Y₂Cu₄Sb₅ [I4/mmm, no. 139] was studied in PET-OMAD-S (machine-learned potential), where its lowest ω_opt(Γ) (< 0 if imaginary) equals -47.16 cm-1. Within MACE-MPA-0 (machine-learned potential), Sr3Mg2Sb4 [C2/m] is found to have a lowest ω_opt(Γ) (< 0 if imaginary) of 53.51 cm-1. Co₂Al₃ [P3̄m1, no. 164] was studied in PET-OMat-S (machine-learned potential), where its lowest ω_opt(Γ) (< 0 if imaginary) equals 193.5 cm-1. WMo6 [C2/m] was studied in EAM (force field), where its lowest ω_opt(Γ) (< 0 if imaginary) equals 108.5 cm-1. ordered AlSb₀.₈₇₅As₀.₁₂₅ [Fmm2, no. 42] was studied in PBEsol, where its lowest ω_opt(Γ) (< 0 if imaginary) equals 58.86 cm-1. Within r2SCAN, NbMo₄Co [F4̄3m, no. 216] (remark: not the ground state; doubtful) is found to have a lowest ω_opt(Γ) (< 0 if imaginary) of -127.0 cm-1. Within BEEF-vdW, CaZrTeO₆ [P312, no. 149] is found to have a lowest ω_opt(Γ) (< 0 if imaginary) of 83.79 cm-1. Within PBEsol, Cd₂Pd₆B [Fm3̄m, no. 225] is found to have a lowest ω_opt(Γ) (< 0 if imaginary) of 76.90 cm-1. Within MACE-MPA-0 (machine-learned potential), Hg₂PbS₃ [P3̄m1, no. 164] is found to have a lowest ω_opt(Γ) (< 0 if imaginary) of -112.2 cm-1. Within LDA, Ti₃Ru [Pm3̄n, no. 223] is found to have a lowest ω_opt(Γ) (< 0 if imaginary) of 70.70 cm-1. Ru₂CoNiSi₄ [Cmmm, no. 65] was studied in PBEsol, where its lowest ω_opt(Γ) (< 0 if imaginary) equals 89.16 cm-1. Within PBEsol, UWN₄ [P4/mmm, no. 123] (biaxially strained by +1.5% in the (001) plane) is found to have a lowest ω_opt(Γ) (< 0 if imaginary) of -535.3 cm-1. Within rVV10, TaSn₃SSe₇ [P3m1, no. 156] is found to have a lowest ω_opt(Γ) (< 0 if imaginary) of 15.36 cm-1. Within PBEsol, Hf₄Sb₂AsP [P3̄m1, no. 164] is found to have a lowest ω_opt(Γ) (< 0 if imaginary) of 76.70 cm-1. Within SevenNet-0 (machine-learned potential), Ta₂Pd₃Pt₃ [Pmmm, no. 47] is found to have a lowest ω_opt(Γ) (< 0 if imaginary) of 59.46 cm-1. C₆H₂₈N₆S₆Ge₂ [P1̄, no. 2] (fixed C₆H₂₈N₆S₆Sn₂ cell) was studied in r2SCAN (remark: doubtful: the cell isn't fully relaxed), where its lowest ω_opt(Γ) (< 0 if imaginary) equals 43.53 cm-1. Within LDA, LiNbRuGe [F-43m] is found to have a lowest ω_opt(Γ) (< 0 if imaginary) of 197.4 cm-1. YSc₂Au₃ [P4/mmm, no. 123] was studied in PET-OMAD-S (machine-learned potential), where its lowest ω_opt(Γ) (< 0 if imaginary) equals 51.06 cm-1. Within SevenNet-l3i5 (machine-learned potential), SrPtCu₄ [P6̄m2, no. 187] is found to have a lowest ω_opt(Γ) (< 0 if imaginary) of 74.00 cm-1. RbK₂Cu₃Bi₂ [R3̄m, no. 166] was studied in PET-MAD-S 1.6 (machine-learned potential), where its lowest ω_opt(Γ) (< 0 if imaginary) equals -51.26 cm-1. UTi₂ [Fd3̄m, no. 227] was studied in SevenNet-l3i5 (machine-learned potential), where its lowest ω_opt(Γ) (< 0 if imaginary) equals -76.60 cm-1. Al6NP4As [P3m1] was studied in SevenNet-l3i5 (machine-learned potential), where its lowest ω_opt(Γ) (< 0 if imaginary) equals -98.90 cm-1. Ga2Al4N3As3 [P3m1] was studied in PET-OMat-S (machine-learned potential), where its lowest ω_opt(Γ) (< 0 if imaginary) equals 46.60 cm-1. CaPdSn [P2₁/c, no. 14] was studied in PBEsol, where its lowest ω_opt(Γ) (< 0 if imaginary) equals 39.24 cm-1. Within PBEsol, AgFe₂SbTe₄ [I4̄2m, no. 121] (remark: not the ground state) is found to have a lowest ω_opt(Γ) (< 0 if imaginary) of 40.45 cm-1. C₆H₄ClNO₂ [P1, no. 1] (at 4 gigapascals) was studied in PET-OMat-S+D3(BJ) (machine-learned potential), where its lowest ω_opt(Γ) (< 0 if imaginary) equals 74.10 cm-1. Within PET-MAD-S 1.6+D3(BJ) (machine-learned potential), Rb₂Li₂ZrSe₄ [C222, no. 21] is found to have a lowest ω_opt(Γ) (< 0 if imaginary) of 36.61 cm-1. Within SevenNet-l3i5 (machine-learned potential), TiCo₅Al₄ [P4/mmm, no. 123] is found to have a lowest ω_opt(Γ) (< 0 if imaginary) of 83.70 cm-1. Within PET-OMat-S (machine-learned potential), In₄NP₂Sb [P3m1, no. 156] is found to have a lowest ω_opt(Γ) (< 0 if imaginary) of 27.20 cm-1. Within PET-OMat-S (machine-learned potential), Cr₅Ge₃C [P6₃/mcm, no. 193] is found to have a lowest ω_opt(Γ) (< 0 if imaginary) of 121.7 cm-1. ScBi3Al2O9 [C2/m] was studied in MACE-MPA-0 (machine-learned potential), where its lowest ω_opt(Γ) (< 0 if imaginary) equals -206.0 cm-1. Within PBEsol, W₃Ru₂Ni [P4/mmm, no. 123] is found to have a lowest ω_opt(Γ) (< 0 if imaginary) of 82.16 cm-1.